DFT results

Q: What does PBE+D3(BJ) give for MoReSn2S8 (P3m1) (+3% biaxial strain in the (0001) plane)?
A: The D(E) averaged from about 0.4 eV below to about 0.4 eV above E_F is 0.222 states/eV per atom, the strain energy is 25.12 meV/atom and the direction-averaged in-plane stress σ_ip (positive for tension) is 6.510 GPa.

Task: estimate the DFT (PBEsol) result for TaSiC2 (P3m1).
Answer: D(E) averaged from about 0.4 eV below to about 0.4 eV above E_F 0.337 states/eV per atom

Task: estimate the optB86b-vdW result for Na9Ga4 (Cmcm) (at 3 GPa) (remark: doubtful).
Answer: D(E) averaged from about 0.4 eV below to about 0.4 eV above E_F 0.379 states/eV per atom

Q: What does optB88-vdW give for SnPbSi4Ge6 (Pm) (-3% biaxial strain in the (010) plane)?
A: The D(E) averaged from about 0.4 eV below to about 0.4 eV above E_F is 0.061 states/eV per atom, the strain energy is 19.14 meV/atom and the direction-averaged in-plane stress σ_ip (positive for tension) is -4.118 GPa.

Q: What does DFT (PBE) give for Cd4Hg2S3Se3 (P-3m1) (remark: doubtful)?
A: The D(E) averaged from about 0.4 eV below to about 0.4 eV above E_F is 0.240 states/eV per atom.

Task: estimate the DFT (PBE) result for Fe2PCl (P4mm) (on the lattice of Mn2PCl).
Answer: D(E) averaged from about 0.4 eV below to about 0.4 eV above E_F 1.094 states/eV per atom and highest spin moment of any atom 1.919 μB

Q: What does DFT-LDA give for CoCuSb6 (Pmn21) (+1.5% uniaxial strain along [010])?
A: The D(E) averaged from about 0.4 eV below to about 0.4 eV above E_F is 0.507 states/eV per atom, the strain energy is 1.109 meV/atom and the σ (uniaxial, tension positive) is 0.970 GPa.

Task: estimate the DFT (r2SCAN) result for Ru2CoIrSi8 (R-3m).
Answer: D(E) averaged from about 0.4 eV below to about 0.4 eV above E_F 0.410 states/eV per atom